cubic BN (F-43m) with Sn on 3.12% of the B sites (2.7×10²¹ cm⁻³), periodic array of neutral dopants, at the undoped r2SCAN lattice, site symmetry -43m | r2SCAN (remark: not checked against measurements) | average distance from Sn to its nearest neighbors 1.881 Å | distance of Sn from the ideal lattice position 0.00 Å | average bond length of the replaced host atom before doping 1.563 Å
tin-doped Si3Ge (P-4m2) containing 3.8×10²⁰ cm⁻³ of substitutional Sn_Si (1.04% of that sublattice), ordered alloy, charge-neutral dopants repeated periodically, Si_2Ge_2-coordinated site, cell at the pristine-host r2SCAN lattice, site symmetry mm2 (C2v) | r2SCAN (remark: not checked against measurements; another form is close in energy, and other methods may prefer it) | average distance from Sn to its nearest neighbors 2.546 Å | d_min(Sn–NN) 2.531 Å | longest Sn nearest-neighbor bond length 2.560 Å | distance of Sn from the ideal lattice position 0.00 Å | average bond length of the replaced host atom before doping 2.379 Å | average linear lattice strain if the cell were allowed to relax 0.154 %